Simulation summary

crystal, symmetry, system, method, result
Ca2Nb2O7 (calcium pyroniobate), "Cmc2_1, No. 36", -, HSE06, minimum optical phonon frequency ω_min at the Γ point (imaginary modes negative) 59.15 1/cm
delafossite PdCoO2, R-3m, +1.5% uniaxial strain along [1-100], HISS, minimum optical phonon frequency ω_min at the Γ point (imaginary modes negative) 176.2 1/cm
CdSbO2F, "P2_1/m, No. 11", +1% biaxial strain parallel to (100), SevenNet-l3i5+D3(BJ) (machine-learned potential), minimum optical phonon frequency ω_min at the Γ point (imaginary modes negative) -56.95 1/cm
CaS3 (calcium trisulfide), "Aea2, No. 41", -, r²SCAN, minimum optical phonon frequency ω_min at the Γ point (imaginary modes negative) -47.49 1/cm
Al2ZrSr2BaO9, "P-3m1, No. 164", +0.5% biaxial strain parallel to (0001), PBEsol, minimum optical phonon frequency ω_min at the Γ point (imaginary modes negative) 103.6 1/cm
HgLi2SiS2Se2, "C2, No. 5", -, r²SCAN, minimum optical phonon frequency ω_min at the Γ point (imaginary modes negative) 47.33 1/cm; direction-averaged optical dielectric constant 5.654; mean long-wavelength refractive index 2.378
GaLaSe2, "P2_1, No. 4", -, PBEsol, minimum optical phonon frequency ω_min at the Γ point (imaginary modes negative) 20.92 1/cm
Ga4N2PAs, "I-42m, No. 121", -, PBEsol, minimum optical phonon frequency ω_min at the Γ point (imaginary modes negative) 111.2 1/cm
Ni2Ti2GeSi, "R3m, No. 160", -, r²SCAN, minimum optical phonon frequency ω_min at the Γ point (imaginary modes negative) 97.27 1/cm
Na2GeN2, "I4/mmm, No. 139", -0.75% biaxial strain parallel to (100), HSE06, minimum optical phonon frequency ω_min at the Γ point (imaginary modes negative) 91.46 1/cm
ZnHgSe2, "I-42d, No. 122", -, PBEsol, "minimum optical phonon frequency ω_min at the Γ point (imaginary modes negative) 30.11 1/cm; mean phonon thermal conductivity κ_ph at a temperature of 300 K 1.712 W m⁻¹ K⁻¹; phonon thermal conductivity κ_ph in the plane normal to c at 300 K 1.722 W m⁻¹ K⁻¹; lattice thermal conductivity parallel to c (300 K) 1.692 W m⁻¹ K⁻¹; mean phonon thermal conductivity κ_ph at 300 K, excluding phonon-isotope scattering 1.722 W m⁻¹ K⁻¹"
Ba2YTaO6, C2/m, -, MACE-MPA-0 (machine-learned potential), minimum optical phonon frequency ω_min at the Γ point (imaginary modes negative) 22.21 1/cm
BiAgMg, "P4/nmm, No. 129", -, PBEsol, minimum optical phonon frequency ω_min at the Γ point (imaginary modes negative) 37.34 1/cm
ScAlO3 (scandium aluminate), "P2_1/m, No. 11", -, PBEsol, minimum optical phonon frequency ω_min at the Γ point (imaginary modes negative) 121.7 1/cm; direction-averaged optical dielectric constant 3.569; mean long-wavelength refractive index 1.889
Pt3Hf5, "P-4m2, No. 115", +3% [001] uniaxial strain, HSE06, minimum optical phonon frequency ω_min at the Γ point (imaginary modes negative) 57.96 1/cm
Pd2Nb, "Immm, No. 71", -1% biaxial strain parallel to (100), PBEsol, minimum optical phonon frequency ω_min at the Γ point (imaginary modes negative) 141.2 1/cm